DFT results

Calculations on SnGe3I8 (R-3m) with DFT (LDA) yield an atomic volume of 34.6 Å^3/atom.

With PBEsol+D3, we obtain for a magnesium-for-aluminum substitution (Mg<sub>Al</sub>) in AlGa<sub>2</sub>InO<sub>6</sub> (R3) (site fraction 1/4) (remark: doubtful: it includes the strain energy of another functional's geometry) a substitutional energy of 3.00 eV.